Relaxed structures from a DFT study of these cases:
- an O vacancy with added NH near the interface of amorphous SiO2 on amorphous InGaZnO4
- an O vacancy near the interface of amorphous SiO2 on amorphous InGaZnO4

They can include metastable forms and reference structures, such as a clean host or a free molecule. Learned potentials proposed many of the starting structures, and made any amorphous part.

A periodic cell (Ga20HIn20NO149Si35Zn20, charge +2), relaxed in r2SCAN:
246
Lattice="11 0 0 0 11 0 0 0 26.3236" pbc="T T T"
Si 9.323 10.087 0.121
O 7.63 9.963 0.186
O 4.724 10.265 0.169
O 6.731 1.888 0.404
O 9.761 0.548 0.525
O 1.559 7.461 0.515
Zn 8.839 2.154 0.613
O 4.658 3.742 0.581
Zn 0.456 5.778 0.585
Ga 6.295 0.155 0.734
O 2.165 2.501 0.742
O 2.053 10.4 0.821
In 5.419 5.793 0.897
O 9.544 6.005 1.002
O 6.628 7.487 1.179
O 10.006 9.03 1.185
In 8.626 7.568 1.882
Ga 0.943 8.737 1.862
Zn 3.039 3.868 1.96
In 1.9 1.005 2.195
O 9.078 3.202 2.218
O 1.09 4.727 2.206
O 6.104 10.809 2.512
Zn 4.64 9.392 2.6
O 4.346 5.41 2.674
O 2.744 8.459 2.807
Ga 10.721 3.61 2.874
O 0.016 7.475 3.074
O 6.057 2.849 3.18
O 0.756 10.245 3.16
O 3.535 10.941 3.297
O 0.507 2.034 3.394
Zn 7.899 2.438 3.496
O 3.198 2.55 3.454
Zn 3.722 7.005 3.702
O 8.196 8.513 3.712
Ga 5.584 4.514 3.776
Zn 0.87 5.909 3.873
Zn 7.422 10.261 3.872
In 5.058 1.213 3.99
O 7.044 5.643 3.961
Ga 2.298 9.825 4.12
O 5.173 8.26 4.205
O 8.599 0.783 4.272
O 10.379 4.529 4.513
In 10.689 0.57 4.659
In 10.021 8.156 4.764
O 2.485 6.157 4.934
Zn 6.844 7.415 4.857
Ga 2.591 2.22 5.167
O 6.192 10.901 5.294
O 1.8 0.566 5.416
O 4.804 4.574 5.446
In 8.406 4.914 5.383
O 7.322 3.107 5.601
O 2.754 9.027 5.687
O 10.69 9.784 5.778
O 4.301 1.904 5.94
O 8.699 6.944 5.943
Zn 5.009 9.341 5.91
O 0.293 6.979 6.069
O 10.144 1.788 6.35
O 1.891 3.566 6.278
Zn 10.896 3.585 6.256
Ga 3.195 4.968 6.269
In 7.934 1.188 6.376
Ga 2 7.525 6.458
Ga 5.658 3.463 6.715
O 6.199 7.912 6.872
In 2.054 10.489 7.242
O 9.477 4.669 7.27
O 3.187 6.425 7.423
Ga 10.072 6.488 7.374
O 8.253 10.349 7.365
O 6.582 4.882 7.65
Zn 10.102 9.857 7.6
O 4.285 10.147 7.583
Ga 4.529 0.969 7.677
O 6.176 1.786 7.651
O 4.029 3.925 7.908
Ga 7.426 8.81 7.878
Zn 5.348 6.562 8.114
O 1.575 8.61 8.114
O 2.775 1.273 8.256
Zn 10.41 1.682 8.365
O 9.197 7.963 8.374
O 8.519 2.169 8.484
Ga 2.44 3.06 8.488
O 0.362 10.989 8.483
Ga 7.96 4.001 8.594
O 0.345 6.141 8.748
O 0.599 3.242 8.811
H 9.277 7.74 9.326
In 2.238 7.011 9.382
Ga 6.827 1.453 9.465
O 4.345 7.65 9.48
O 6.857 9.158 9.582
O 5.053 0.705 9.738
Ga 10.753 4.667 9.673
In 4.757 9.615 9.769
O 6.675 3.27 9.949
Zn 4.918 4.199 9.85
O 8.908 4.957 9.899
Zn 0.957 9.741 10.005
O 3.216 3.097 10.274
O 6.113 5.925 10.461
O 3.332 5.653 10.584
O 2.832 10.153 10.741
O 10.311 10.435 10.797
O 7.681 0.704 10.941
In 3.173 1.166 10.951
In 8.372 9.648 10.953
O 1.323 8.086 11.062
Ga 7.821 5.898 11.188
O 0.498 5.017 11.324
Ga 4.687 6.746 11.309
O 9.785 2.596 11.408
Zn 2.328 4.29 11.52
N 8.898 7.449 11.514
Ga 10.582 0.972 11.812
In 7.766 2.729 11.831
O 1.29 1.651 11.94
O 4.73 8.521 12.037
In 0.091 6.961 12.328
O 5.73 2.505 12.364
O 7.589 4.698 12.593
Zn 10.595 3.892 12.652
In 2.652 8.975 12.737
O 7.547 9.483 12.885
O 3.613 1.083 13.042
O 4.497 5.73 13.063
O 9.844 0.052 13.329
O 2.137 6.905 13.37
Si 5.103 1.529 13.53
O 2.379 4.194 13.455
Zn 8.476 7.851 13.507
O 10.225 5.544 13.648
Ga 5.689 9.167 13.568
O 5.935 0.124 13.691
Zn 7.884 0.23 13.715
O 10.367 8.417 13.713
O 1.3 10.237 13.714
In 5.916 4.283 13.868
Si 3.047 5.648 13.896
In 1.892 2.036 13.973
O 8.188 2.104 14.007
O 10.821 2.659 14.124
Si 10.776 9.923 14.131
O 6.591 7.717 14.36
O 4.02 9.237 14.515
O 5.07 2.568 14.743
Si 9.436 2.569 14.982
Si 9.734 5.49 15.191
O 8.61 6.677 15.374
O 9.055 4.057 15.495
O 6.33 5.292 15.542
O 3.375 5.664 15.477
Si 6.957 6.734 15.622
O 10.311 10.101 15.677
O 2.13 2.052 15.941
Si 3.998 9.706 16.1
O 9.666 1.59 16.233
O 10.991 5.714 16.153
O 5.336 10.593 16.275
O 2.688 10.544 16.497
O 7.849 10.788 16.462
Si 9.449 0.045 16.668
O 4.364 3.748 17.037
Si 3.55 5.123 17.009
O 6.593 7.434 17.02
Si 2.433 1.035 17.135
O 4.156 8.464 17.1
Si 6.463 0.193 17.251
O 6.262 1.794 17.368
O 2.054 4.944 17.618
Si 0.543 5.519 17.654
Si 4.927 2.548 17.938
Si 5.21 7.513 17.879
O 3.746 1.438 18.009
O 4.42 6.115 17.957
O 1.196 1.002 18.165
O 9.887 10.778 18.184
O 0.545 7.001 18.306
O 10.557 4.544 18.493
O 6.419 10.549 18.733
Si 10.885 0.734 19.048
O 10.023 2.077 19.313
O 5.704 8.088 19.316
O 5.338 3.118 19.4
O 2.583 8.087 19.638
Si 10.32 3.587 19.778
Si 1.126 7.382 19.753
Si 5.833 9.61 19.91
O 4.308 9.965 20.341
O 0.306 0.043 20.432
O 3.115 4.047 20.415
O 0.139 8.412 20.512
O 1.291 6.027 20.609
O 0.651 3.504 20.679
Si 4.694 3.876 20.66
O 9.112 4.148 20.727
O 5.269 5.381 20.867
Si 3.311 8.822 20.895
Si 1.762 4.571 21.098
Si 0.594 9.742 21.332
O 6.696 9.759 21.262
O 2.157 9.575 21.74
O 4.053 7.668 21.778
O 4.951 3.027 22.012
Si 5.019 6.41 22.089
Si 8.82 3.967 22.306
O 7.53 3.04 22.549
O 6.485 6.959 22.457
O 1.931 4.674 22.697
O 10.79 9.875 22.704
O 6.043 0.836 22.847
Si 6.711 10.364 22.786
O 8.907 8.043 22.885
Si 6.09 2.432 22.983
O 10.157 3.407 23.022
O 8.546 5.402 23.091
O 8.286 10.599 23.132
O 4.383 5.551 23.342
Si 7.859 6.886 23.256
Si 9.421 9.498 23.423
Si 2.933 5.033 23.895
O 6.024 9.393 23.864
O 5.758 2.872 24.517
Si 10.584 3.408 24.588
O 2.363 6.317 24.724
O 0.751 2.32 24.835
O 2.982 3.676 24.805
O 7.581 6.937 24.869
O 9.723 9.47 25.006
O 2.841 9.067 25.09
O 3.008 0.898 25.171
O 10.916 4.9 25.19
O 9.15 3.142 25.347
Si 2.26 2.351 25.441
In 8.72 5.252 25.613
In 6.181 8.448 25.637
Si 2.757 7.547 25.699
Si 3.139 10.445 25.926
Si 5.952 3.201 26.081
O 4.313 7.263 26.182
O 6.89 4.537 26.306

A periodic cell (Ga20HIn20NO149Si35Zn20, charge +2), relaxed in r2SCAN:
246
Lattice="11 0 0 0 11 0 0 0 26.3236" pbc="T T T"
Si 9.321 10.102 0.123
O 4.734 10.28 0.12
O 7.631 9.979 0.192
O 6.727 1.899 0.424
O 9.761 0.563 0.535
O 1.558 7.474 0.523
Zn 8.832 2.166 0.623
O 4.655 3.76 0.581
Zn 0.455 5.79 0.575
Ga 6.281 0.162 0.732
O 2.164 2.507 0.733
O 2.07 10.41 0.819
In 5.414 5.808 0.91
O 9.544 6.018 1.001
O 6.629 7.496 1.172
O 10.007 9.039 1.176
In 8.623 7.58 1.883
Ga 0.931 8.746 1.871
Zn 3.022 3.881 1.952
In 1.884 1.011 2.188
O 9.054 3.227 2.22
O 1.071 4.738 2.196
O 6.063 10.806 2.507
O 4.312 5.429 2.675
Zn 4.617 9.392 2.654
O 2.736 8.469 2.83
Ga 10.704 3.626 2.876
O 10.99 7.498 3.087
O 6.017 2.867 3.181
O 0.734 10.256 3.151
O 3.509 10.942 3.322
O 0.475 2.04 3.371
O 3.156 2.552 3.434
Zn 7.863 2.495 3.506
Zn 3.684 7.006 3.736
O 8.176 8.564 3.679
Ga 5.556 4.538 3.779
O 7.019 5.656 3.928
Zn 0.835 5.922 3.86
Zn 7.406 10.298 3.862
In 5.027 1.226 3.986
Ga 2.257 9.841 4.141
O 8.56 0.83 4.264
O 5.152 8.249 4.264
O 10.373 4.548 4.514
In 10.652 0.606 4.661
In 9.982 8.186 4.777
O 2.421 6.172 4.945
Zn 6.846 7.432 4.873
Ga 2.543 2.231 5.148
O 6.176 10.915 5.288
O 1.752 0.575 5.405
O 4.765 4.607 5.445
In 8.41 4.96 5.368
O 7.305 3.161 5.592
O 2.65 9.024 5.713
O 10.592 9.841 5.786
O 4.25 1.907 5.903
O 8.596 6.986 5.865
Zn 5.033 9.33 5.958
O 0.186 7.024 6.13
O 10.114 1.858 6.335
O 1.865 3.572 6.276
Zn 10.871 3.667 6.319
Ga 3.157 4.993 6.286
In 7.906 1.23 6.371
Ga 1.905 7.522 6.483
Ga 5.636 3.525 6.713
O 6.217 7.955 6.949
In 1.984 10.496 7.241
O 9.44 4.782 7.287
O 3.016 6.406 7.452
Ga 10 6.627 7.517
O 8.182 10.498 7.496
Ga 4.485 0.985 7.623
O 6.114 1.849 7.609
Zn 10.039 9.801 7.637
O 4.255 10.158 7.555
O 6.58 4.923 7.656
O 3.997 3.921 7.891
Ga 7.514 8.831 7.91
O 2.731 1.264 8.208
O 1.558 8.651 8.2
Zn 10.345 1.675 8.342
Zn 5.623 6.602 8.33
O 9.207 8.109 8.343
O 8.473 2.225 8.449
Ga 2.39 3.045 8.437
O 0.289 0 8.494
Ga 7.964 4.04 8.569
O 0.552 3.249 8.75
O 0.337 6.168 8.814
Ga 6.758 1.536 9.401
In 2.269 6.974 9.398
O 4.351 7.635 9.483
O 6.835 9.123 9.619
O 5.017 0.721 9.69
Ga 10.775 4.665 9.679
In 4.737 9.62 9.715
Zn 4.838 4.166 9.811
O 6.614 3.333 9.943
O 8.935 4.839 9.936
Zn 0.923 9.653 9.97
O 3.146 3.055 10.232
O 6.23 6.057 10.419
O 3.441 5.591 10.585
H 9.289 7.569 10.628
O 2.824 10.133 10.724
O 7.623 0.801 10.853
In 3.155 1.141 10.946
In 8.305 9.839 10.872
O 10.316 10.371 10.854
O 1.373 8.037 11.093
Ga 7.878 5.789 11.202
O 0.547 4.943 11.338
Ga 4.756 6.746 11.316
O 9.794 2.514 11.45
Zn 2.378 4.259 11.53
N 9.064 7.224 11.57
In 7.764 2.694 11.84
Ga 10.62 0.91 11.882
O 1.305 1.625 11.977
O 4.755 8.518 12.033
O 5.732 2.51 12.388
In 0.197 6.883 12.4
Zn 10.607 3.832 12.643
O 7.603 4.649 12.616
In 2.699 8.969 12.727
O 7.578 9.533 12.804
O 3.627 1.066 13.037
O 4.569 5.727 13.069
O 9.897 0.025 13.406
O 2.202 6.879 13.388
Zn 8.542 7.947 13.433
Si 5.112 1.511 13.54
O 2.461 4.171 13.461
Ga 5.746 9.18 13.53
O 5.956 0.125 13.702
O 10.277 5.469 13.669
O 10.425 8.382 13.735
O 1.357 10.198 13.742
Zn 7.919 0.202 13.858
In 5.944 4.245 13.905
Si 3.123 5.628 13.903
In 1.937 2.034 13.998
O 8.22 2.103 14.034
O 10.858 2.65 14.142
Si 10.838 9.884 14.17
O 6.712 7.739 14.305
O 4.086 9.209 14.512
O 5.062 2.542 14.764
Si 9.472 2.557 15.003
Si 9.784 5.462 15.215
O 8.682 6.659 15.394
O 9.102 4.036 15.547
O 6.375 5.324 15.526
O 3.441 5.644 15.482
Si 7.037 6.754 15.587
O 10.381 10.053 15.724
O 2.138 2.052 15.972
O 0.062 5.693 16.15
Si 4.049 9.693 16.089
O 9.732 1.562 16.238
O 5.385 10.582 16.276
O 7.898 10.79 16.42
O 2.741 10.544 16.473
Si 9.505 0.021 16.676
Si 3.613 5.121 17.02
O 6.638 7.48 16.966
Si 2.467 1.015 17.144
O 4.414 3.738 17.053
O 4.19 8.464 17.108
Si 6.514 0.186 17.241
O 6.303 1.784 17.375
O 2.118 4.964 17.638
Si 0.599 5.521 17.657
O 4.503 6.111 17.947
Si 5.273 7.519 17.856
O 3.782 1.424 18.015
Si 4.966 2.53 17.951
O 1.234 0.944 18.178
O 9.896 10.772 18.207
O 0.576 7.008 18.298
O 10.61 4.547 18.497
O 6.495 10.537 18.72
Si 10.91 0.724 19.059
O 10.066 2.083 19.299
O 5.774 8.081 19.297
O 5.365 3.095 19.419
O 2.616 8.092 19.621
Si 1.16 7.388 19.744
Si 10.351 3.591 19.777
Si 5.889 9.602 19.893
O 4.358 9.957 20.306
O 3.135 4.038 20.415
O 0.309 0.052 20.458
O 0.178 8.418 20.51
O 1.326 6.031 20.596
O 0.671 3.508 20.695
Si 4.713 3.864 20.669
O 9.132 4.146 20.716
O 5.288 5.369 20.875
Si 3.35 8.829 20.871
Si 1.787 4.576 21.097
Si 0.632 9.744 21.338
O 6.736 9.765 21.252
O 2.203 9.595 21.715
O 4.081 7.673 21.759
O 4.953 3.022 22.029
Si 5.039 6.412 22.085
Si 8.83 3.979 22.296
O 6.505 6.965 22.445
O 7.534 3.061 22.543
O 1.95 4.693 22.695
O 10.843 9.851 22.723
O 6.077 0.84 22.848
Si 6.756 10.373 22.774
O 8.927 8.054 22.887
Si 6.105 2.437 22.991
O 10.157 3.41 23.022
O 8.563 5.416 23.078
O 8.334 10.618 23.099
O 4.396 5.569 23.347
Si 7.875 6.898 23.251
Si 9.452 9.507 23.419
Si 2.947 5.045 23.898
O 6.083 9.392 23.851
O 5.775 2.872 24.526
Si 10.582 3.416 24.586
O 2.368 6.32 24.736
O 0.752 2.333 24.829
O 2.991 3.683 24.799
O 7.589 6.944 24.863
O 9.725 9.494 25.007
O 2.834 9.073 25.084
O 3.002 0.906 25.155
O 10.909 4.912 25.184
Si 2.261 2.36 25.433
O 9.152 3.149 25.355
In 8.715 5.261 25.614
In 6.183 8.459 25.634
Si 2.757 7.558 25.705
Si 3.142 10.455 25.912
Si 5.953 3.212 26.091
O 4.314 7.279 26.186
O 6.89 4.548 26.317

A periodic cell (Ga20HIn20NO149Si35Zn20, charge +3, net moment 1 μB), relaxed in r2SCAN:
246
Lattice="11 0 0 0 11 0 0 0 26.3236" pbc="T T T"
O 6.891 4.51 0.061
Si 9.347 10.064 0.1
O 7.647 9.941 0.177
O 4.685 10.238 0.213
O 6.719 1.855 0.419
O 9.798 0.51 0.548
Zn 8.858 2.098 0.507
O 4.642 3.718 0.605
Zn 0.449 5.757 0.553
O 1.566 7.421 0.55
Ga 6.284 0.11 0.727
O 2.089 2.443 0.732
O 2.02 10.331 0.826
In 5.422 5.779 0.947
O 9.549 5.976 1.034
O 10.026 8.987 1.145
O 6.633 7.475 1.182
Zn 3.027 3.833 1.896
In 8.632 7.564 1.873
Ga 0.931 8.735 1.853
O 9.171 3.118 2.141
In 1.865 0.95 2.18
O 1.102 4.694 2.18
O 6.066 10.796 2.516
Zn 4.58 9.386 2.614
O 4.306 5.399 2.693
Ga 10.762 3.564 2.871
O 2.7 8.447 2.856
O 10.992 7.486 3.095
O 6.079 2.839 3.216
O 0.718 10.264 3.16
Zn 7.898 2.349 3.283
O 3.476 10.913 3.338
O 3.224 2.531 3.384
O 0.614 2.058 3.546
Zn 3.689 6.988 3.726
O 8.176 8.531 3.692
Ga 5.54 4.495 3.789
Zn 0.859 5.901 3.783
In 5.011 1.211 3.947
O 7.012 5.612 3.875
Zn 7.373 10.257 3.894
O 8.557 0.798 4.242
O 5.145 8.244 4.239
Ga 2.229 9.806 4.173
O 10.373 4.523 4.477
In 10.63 0.55 4.686
Zn 6.823 7.381 4.815
In 9.963 8.119 4.782
O 2.404 6.156 4.943
Ga 2.444 2.203 5.029
In 8.404 4.865 5.254
O 6.13 10.937 5.319
O 1.767 0.519 5.461
O 4.778 4.648 5.468
O 7.227 3.176 5.738
O 2.669 8.963 5.744
O 4.206 1.939 5.839
O 8.572 6.886 5.849
O 10.727 9.742 5.761
Zn 5.027 9.289 5.948
O 1.834 3.52 6.23
O 0.138 6.938 6.181
In 7.82 1.225 6.344
O 10.062 1.859 6.301
Zn 10.856 3.653 6.277
Ga 3.126 4.937 6.262
Ga 1.855 7.458 6.429
Ga 5.606 3.527 6.75
O 6.225 7.95 6.941
O 9.35 4.701 7.258
In 2.042 10.436 7.264
O 8.305 10.441 7.263
Ga 4.471 0.974 7.42
Ga 9.825 6.536 7.431
O 2.83 6.302 7.478
Zn 10.116 9.701 7.584
O 4.285 10.16 7.592
O 6.046 1.812 7.746
O 3.939 3.882 7.84
Ga 7.524 8.891 7.822
O 6.454 4.879 7.853
O 1.503 8.646 8.241
O 2.793 1.206 8.276
Zn 10.272 1.708 8.258
O 9.183 8.071 8.3
Ga 2.368 2.996 8.412
Zn 5.74 6.681 8.396
O 0.219 0.05 8.463
O 8.411 2.184 8.513
Ga 7.952 4.019 8.567
O 0.542 3.257 8.713
O 0.141 6.136 8.996
In 2.35 6.958 9.39
O 4.368 7.712 9.463
O 6.909 9.349 9.509
Ga 6.797 1.467 9.574
H 10.709 6.766 9.597
Zn 4.869 4.146 9.674
In 4.813 9.671 9.762
Ga 10.681 4.263 10.031
O 8.896 4.877 9.951
Zn 1.086 9.615 10.006
O 5.142 0.688 10.059
O 6.609 3.3 10.054
O 3.148 3.08 10.197
O 6.366 6.318 10.39
O 3.622 5.592 10.524
O 10.433 10.489 10.556
In 8.495 9.531 10.82
O 2.859 10.147 10.798
In 3.219 1.169 10.908
O 7.873 0.821 11.046
O 9.976 2.749 11.113
Ga 8.001 6.051 11.145
O 1.497 7.985 11.073
Ga 4.836 6.823 11.286
N 9.251 7.485 11.269
O 0.672 4.997 11.402
Zn 2.56 4.326 11.521
Ga 10.632 1.089 11.555
In 7.973 2.987 11.739
O 1.352 1.578 11.917
O 4.822 8.56 12.058
In 0.192 6.962 12.317
O 5.819 2.681 12.513
O 7.649 4.907 12.557
In 2.772 9 12.741
O 7.609 9.387 12.746
O 9.966 0.103 13.038
O 3.691 1.139 13.022
Zn 7.916 0.358 13.096
O 4.567 5.855 13.076
Zn 0.403 4.108 13.158
O 2.405 4.373 13.45
Si 5.168 1.53 13.52
O 2.197 7.041 13.466
O 6.024 0.171 13.622
O 10.415 8.497 13.572
Ga 5.791 9.246 13.563
O 10.308 5.644 13.695
O 8.311 2.185 13.751
In 6.034 4.469 13.829
O 1.351 10.295 13.792
Si 3.124 5.781 13.933
In 1.8 1.453 13.99
Zn 8.559 8.211 13.983
Si 10.762 10.017 13.986
O 10.925 2.589 14.151
O 4.076 9.323 14.505
O 6.683 7.974 14.648
O 5.262 2.653 14.704
Si 9.444 2.586 14.858
Si 9.765 5.519 15.216
O 9.061 4.077 15.374
O 6.364 5.402 15.542
O 3.459 5.728 15.505
O 8.673 6.729 15.476
O 10.101 10.149 15.456
O 2.396 1.96 15.809
Si 7.013 6.816 15.77
O 9.522 1.601 16.121
Si 4.054 9.718 16.116
O 0.033 5.643 16.171
O 5.318 10.706 16.279
Si 9.379 0.065 16.602
O 2.719 10.491 16.591
O 7.811 10.717 16.646
O 4.448 3.761 16.995
Si 3.6 5.128 17.021
Si 2.529 1.043 17.123
O 4.301 8.447 17.055
O 6.696 7.347 17.243
Si 6.428 0.217 17.335
O 6.308 1.831 17.42
O 2.102 4.881 17.594
Si 0.59 5.453 17.674
O 3.797 1.476 18.039
Si 4.973 2.591 17.973
O 4.418 6.115 18.014
Si 5.242 7.498 17.974
O 10.05 10.765 18.019
O 1.229 1.17 18.055
O 0.583 6.938 18.312
O 10.601 4.469 18.488
O 6.259 10.586 18.809
Si 10.968 0.734 18.949
O 10.034 2.011 19.294
O 5.344 3.194 19.422
O 5.63 8.11 19.418
O 2.552 8.04 19.708
Si 10.329 3.519 19.776
Si 1.089 7.338 19.784
Si 5.731 9.637 20.003
O 0.449 10.981 20.275
O 3.102 4.084 20.424
O 0.073 8.379 20.489
O 4.209 9.958 20.459
O 0.655 3.443 20.69
Si 4.677 3.914 20.694
O 9.098 4.088 20.682
O 1.208 5.987 20.653
O 5.26 5.411 20.922
Si 3.237 8.781 20.989
Si 1.732 4.541 21.126
Si 0.538 9.727 21.279
O 6.626 9.79 21.331
O 2.049 9.489 21.823
O 3.99 7.644 21.876
O 4.917 3.043 22.032
Si 4.989 6.409 22.164
Si 8.792 3.958 22.266
O 7.502 3.033 22.529
O 6.437 6.994 22.539
O 10.63 9.999 22.561
O 1.917 4.633 22.724
O 5.964 0.857 22.904
O 8.87 8.068 22.882
Si 6.619 10.381 22.859
Si 6.062 2.453 23.003
O 10.137 3.412 22.981
O 8.525 5.41 23.008
O 8.181 10.607 23.242
Si 7.857 6.879 23.253
O 4.368 5.511 23.396
Si 9.364 9.534 23.406
Si 2.917 4.978 23.928
O 5.906 9.417 23.928
O 5.767 2.912 24.538
Si 10.549 3.398 24.546
O 0.701 2.292 24.805
O 2.958 3.61 24.821
O 2.344 6.249 24.778
O 7.615 6.907 24.877
O 9.768 9.493 24.97
O 2.83 9.008 25.1
O 2.952 0.837 25.175
O 10.881 4.876 25.18
O 9.097 3.132 25.277
Si 2.202 2.291 25.429
In 6.18 8.4 25.639
In 8.707 5.226 25.651
Si 2.755 7.495 25.725
Si 3.114 10.389 25.931
Si 5.945 3.186 26.112
O 4.314 7.222 26.202

A periodic cell (Ga20HIn20NO149Si35Zn20, charge +3, net moment 1 μB), relaxed in r2SCAN:
246
Lattice="11 0 0 0 11 0 0 0 26.3236" pbc="T T T"
O 6.892 4.522 -0.001
Si 9.314 10.085 0.096
O 7.625 9.964 0.171
O 4.689 10.241 0.201
O 6.718 1.875 0.426
O 9.748 0.544 0.545
O 1.556 7.44 0.533
Zn 8.813 2.143 0.63
O 4.653 3.743 0.594
Zn 0.458 5.766 0.564
Ga 6.27 0.136 0.727
O 2.151 2.485 0.741
O 2.009 10.373 0.823
In 5.424 5.786 0.922
O 9.547 5.979 1.013
O 10.007 9.023 1.146
O 6.655 7.465 1.17
Zn 3.013 3.865 1.949
In 8.649 7.562 1.899
Ga 0.919 8.747 1.853
In 1.836 0.996 2.185
O 9.036 3.191 2.232
O 1.06 4.724 2.198
O 6.045 10.81 2.508
Zn 4.566 9.414 2.585
O 4.296 5.423 2.676
O 2.7 8.468 2.828
Ga 10.689 3.623 2.877
O 10.951 7.506 3.086
O 5.995 2.863 3.192
O 0.697 10.251 3.171
O 3.463 10.945 3.299
O 0.449 2.033 3.384
Zn 7.834 2.477 3.519
O 3.136 2.556 3.451
Zn 3.664 7.004 3.711
O 8.179 8.575 3.678
Ga 5.535 4.535 3.786
Zn 0.812 5.932 3.845
O 7 5.657 3.917
Zn 7.35 10.28 3.881
In 4.98 1.227 3.97
Ga 2.232 9.834 4.14
O 5.13 8.263 4.23
O 8.515 0.813 4.301
O 10.352 4.556 4.502
In 10.63 0.603 4.679
Zn 6.824 7.434 4.84
In 9.97 8.213 4.795
O 2.403 6.18 4.938
Ga 2.523 2.241 5.162
O 6.072 10.868 5.261
O 1.746 0.58 5.426
In 8.393 4.97 5.358
O 4.756 4.621 5.455
O 7.289 3.171 5.596
O 2.668 9.02 5.713
O 10.664 9.841 5.831
O 4.234 1.927 5.921
O 8.57 6.994 5.859
Zn 4.939 9.308 5.938
O 0.167 7.023 6.129
O 1.847 3.582 6.293
Zn 10.854 3.688 6.299
Ga 3.141 5.002 6.28
In 7.928 1.279 6.402
O 10.129 1.866 6.35
Ga 1.886 7.52 6.467
Ga 5.612 3.511 6.717
O 6.151 7.946 6.902
In 1.939 10.498 7.244
O 9.42 4.78 7.278
O 8.156 10.477 7.381
O 2.998 6.417 7.45
Ga 9.955 6.636 7.506
O 4.222 10.174 7.543
Ga 4.458 0.999 7.631
O 6.107 1.829 7.618
O 6.542 4.899 7.688
Zn 9.996 9.806 7.652
O 3.982 3.932 7.897
Ga 7.461 8.837 7.857
O 2.681 1.263 8.234
O 1.526 8.684 8.21
Zn 5.539 6.606 8.283
O 9.154 8.124 8.297
Zn 10.336 1.748 8.366
Ga 2.378 3.071 8.444
O 8.452 2.224 8.459
O 0.184 0.023 8.601
Ga 7.941 4.033 8.58
O 0.548 3.287 8.792
O 0.293 6.209 8.821
Ga 6.768 1.462 9.411
In 2.226 6.974 9.398
O 4.302 7.645 9.479
O 6.76 9.186 9.534
O 4.98 0.734 9.689
Ga 10.743 4.706 9.694
In 4.706 9.629 9.696
Zn 4.852 4.193 9.814
O 8.898 4.918 9.904
O 6.6 3.26 9.986
Zn 0.969 9.609 10.027
O 3.157 3.086 10.232
O 6.107 5.963 10.381
O 3.349 5.627 10.621
O 2.826 10.134 10.745
O 10.308 10.415 10.739
H 9.57 7.39 10.835
O 7.62 0.7 10.874
In 3.114 1.154 10.893
In 8.225 9.63 10.948
Ga 7.807 5.885 11.112
O 1.39 8.014 11.155
Ga 4.693 6.759 11.295
O 9.764 2.576 11.36
O 0.5 4.996 11.365
N 8.756 7.489 11.449
Zn 2.326 4.246 11.53
Ga 10.588 0.986 11.773
In 7.749 2.66 11.8
O 1.28 1.662 11.909
O 4.784 8.508 12.05
O 5.724 2.609 12.53
O 7.666 4.675 12.518
Zn 10.471 3.895 12.626
In 0.393 6.842 12.559
In 2.76 9.008 12.753
O 3.587 1.127 13.001
O 7.568 9.525 12.958
O 4.594 5.707 13.054
O 9.914 0.008 13.233
Si 5.056 1.486 13.545
O 2.439 4.189 13.463
O 2.298 6.903 13.485
Zn 8.569 7.865 13.46
O 10.461 8.391 13.649
Ga 5.782 9.132 13.584
O 5.893 0.144 13.728
O 10.208 5.546 13.676
O 1.38 10.232 13.714
Zn 7.893 0.207 13.863
In 6.077 4.396 13.864
Si 3.178 5.595 13.926
In 1.857 2.043 13.95
O 8.214 2.101 13.993
O 10.824 2.675 14.101
Si 10.845 9.909 14.067
O 6.698 7.625 14.324
O 4.106 9.181 14.536
O 5.08 2.65 14.703
Si 9.449 2.567 14.977
Si 9.784 5.474 15.249
O 9.078 4.046 15.514
O 3.53 5.582 15.492
O 8.718 6.686 15.498
O 6.459 5.267 15.6
O 10.331 10.089 15.599
Si 7.065 6.732 15.653
O 2.328 1.999 15.874
O 0.106 5.621 16.136
Si 4.046 9.637 16.124
O 9.705 1.566 16.204
O 5.381 10.527 16.314
O 7.891 10.762 16.424
O 2.736 10.484 16.508
Si 9.497 0.016 16.628
O 4.465 3.665 17.031
Si 3.656 5.052 17.028
O 6.632 7.464 17.012
Si 2.502 0.993 17.108
O 4.175 8.392 17.125
Si 6.519 0.13 17.272
O 6.309 1.731 17.391
O 2.152 4.884 17.616
Si 0.637 5.454 17.654
Si 5.262 7.469 17.895
O 3.788 1.381 18.034
Si 4.981 2.477 17.984
O 4.529 6.038 17.973
O 1.211 1.026 18.067
O 9.944 10.742 18.136
O 0.618 6.945 18.282
O 10.64 4.489 18.49
O 6.5 10.484 18.749
Si 10.939 0.711 18.996
O 10.062 2.036 19.297
O 5.748 8.037 19.335
O 5.364 3.072 19.437
O 2.622 8.032 19.641
Si 1.158 7.341 19.743
Si 10.359 3.541 19.778
Si 5.87 9.562 19.923
O 4.338 9.923 20.322
O 0.402 0.008 20.357
O 3.131 4.031 20.408
O 0.167 8.384 20.478
O 1.291 5.989 20.61
O 0.673 3.458 20.705
Si 4.704 3.849 20.682
O 9.135 4.104 20.708
O 5.292 5.347 20.893
Si 3.338 8.786 20.892
Si 1.778 4.541 21.106
Si 0.626 9.719 21.291
O 6.708 9.726 21.286
O 2.179 9.537 21.731
O 4.076 7.643 21.791
O 4.928 3.005 22.042
Si 5.04 6.387 22.106
Si 8.821 3.949 22.286
O 7.515 3.045 22.541
O 6.503 6.95 22.466
O 10.787 9.891 22.641
O 1.957 4.656 22.703
Si 6.715 10.353 22.799
O 6.044 0.824 22.852
O 8.928 8.043 22.88
Si 6.087 2.419 22.994
O 10.139 3.368 23.025
O 8.572 5.393 23.063
O 8.289 10.601 23.132
Si 7.889 6.876 23.242
O 4.403 5.538 23.369
Si 9.438 9.509 23.393
Si 2.954 5.006 23.907
O 6.026 9.392 23.887
O 5.767 2.853 24.532
Si 10.577 3.381 24.581
O 0.748 2.302 24.832
O 2.993 3.641 24.806
O 2.369 6.273 24.759
O 7.615 6.924 24.859
O 9.75 9.509 24.979
O 2.825 9.036 25.1
O 2.99 0.867 25.182
O 10.897 4.885 25.174
Si 2.256 2.326 25.439
O 9.158 3.123 25.374
In 8.712 5.241 25.616
In 6.195 8.414 25.635
Si 2.758 7.519 25.716
Si 3.112 10.415 25.936
Si 5.946 3.192 26.095
O 4.317 7.252 26.202
